DFT results

formula; space group; system; functional; calculated min. direct gap [eV]; lab value
Al2AsSb; R3m; -4.5% uniaxial strain along [0001]; PBEsol+D3(BJ); 0.408; -
3C-SiC; F4̄3m, cubic; biaxially strained by +1.5% in the (110) plane; DFT-LDA; 4.287; unstrained SiC (3C, F-43m): smallest direct gap = 6.0 eV (298 K)